## SiOCN glass (H atomic fraction 11%, model stoichiometry Si₄₀O₄₀N₁₈C₁₀H₁₄), reaction Si-N + H2O → Si-OH + H-N of one molecule with one Si-N bond, at one 1.75 Å bond picked for a low product, with the attacked Si bonded to 2 O and 2 N, and the leaving N to 3 Si at angles of 125° and 126° to the bond, with the molecule beside it, before it reacts
r2SCAN+rVV10 results
remark: the glass is a bond-switching model
Bader charge of the attacked Si: 3.18 e
Bader charge of the leaving N: -2.29 e
Bader charge of the molecule's O: -1.27 e
Bader charge of the transferred H: 0.63 e

## hydrogenated amorphous silicon carbonitride (SiCN:H) with 39% H (modelled as Si36N22C28H54), reaction Si-N + H2O → Si-OH + H-N of one molecule with one Si-N bond, at one 1.79 Å bond picked for a low product, with the attacked Si bonded to 4 N, and the leaving N to 3 Si at angles of 112° and 127° to the bond, at the transition state
r2SCAN+rVV10 results
remark: the glass is a bond-switching model
Bader charge of the attacked Si: 3.09 e
Bader charge of the leaving N: -2.19 e
Bader charge of the molecule's O: -1.36 e
Bader charge of the transferred H: 0.55 e

## porous OSG (SiCOH) network of composition Si₂₇C₁₈O₄₅H₅₄ with three Si atoms for every two methyl groups, reaction Si-O + HCl → Si-Cl + H-O of one molecule with one Si-O bond, at one 1.64 Å bond picked for a low transition state, with the attacked Si bonded to 3 O and 1 C, and the leaving O to 2 Si at an angle of 133° to the bond, in the product
r2SCAN+rVV10 results
remark: the glass is a bond-switching model
Bader charge of the attacked Si: 3.08 e
Bader charge of the leaving O: -1.47 e
Bader charge of the molecule's Cl: -0.77 e
Bader charge of the transferred H: 0.64 e

## amorphous silicon nitride with 20 at.% incorporated H (SiN:H, simulated as Si₄₄N₆₂H₂₆), reaction Si-N + H2 → Si-H + H-N of one molecule with one Si-N bond, at one 1.8 Å bond picked as typical, with the attacked Si bonded to 4 N, and the leaving N to 3 Si at angles of 113° and 140° to the bond, at the transition state
r2SCAN+rVV10 results
remark: the glass is a bond-switching model
Bader charge of the attacked Si: 3.04 e
Bader charge of the leaving N: -2.12 e
Bader charge of the molecule's attacking H: -0.55 e
Bader charge of the transferred H: 0.37 e